Calculated properties

Crystal  Symmetry  Case  Functional  Voronoi spin population of the atom [electrons]
monoclinic HfO2  P21/c  Nb on Hf's site next to interstitial H, charge +1, spin 1/2, about C1 symmetry, nucleus: Hf with 7 O at 2.04 to 2.24 Å, 3.38 Å from the atom with the most spin  DD-PBE0 on HSE06 geometries  0.006